Calculated properties

compound	case	method	remark	result
bare W(100)	one impact of a neutral 8 eV He atom, incident along the normal, on a line that passes 1.87 Å from W at the top and 0.60 Å from W 1.5 Å below the top, slab at 0 K	PBEsol molecular dynamics	not checked against measurements; the slab relaxed to another structure in this functional; one trajectory, not a mean	number of the slab's bonds left broken 0.00
fluorinated m-HfO2(-111) (18.3 F/nm²)	one impact of a neutral 50 eV Xe atom, straight down the normal, aimed 1.14 Å off the F atom sitting 1.0 Å above the top and 1.30 Å off the Hf atom sitting 0.5 Å below the top, slab at 0 K	r2SCAN molecular dynamics	not checked against measurements; one trajectory, not a mean	number of the slab's bonds left broken (between the atoms that remain, after relaxing) 15; number of new bonds in the slab (between the atoms that remain, after relaxing) 7
bare Si(100)-p(2×2) surface with asymmetric dimers	one impact of a neutral 25 eV Ar atom, incident at 75° from the normal, on a line that passes 1.56 Å from Si at the top and 1.55 Å from Si 0.7 Å below the top, slab at 0 K	r2SCAN molecular dynamics	not checked against measurements; one trajectory, not a mean	number of the slab's bonds left broken 0.00